Crystal  Symmetry  System  Method  Remark  Ionization potential (IP) [eV]
Li2TaNbO6  R-3  (11-20) surface, 10.4 Å film  HSE06@PBE  -  8.0
Ga6TeSe5  Cm  sheet, 1 layer  LDA  doubtful  5.6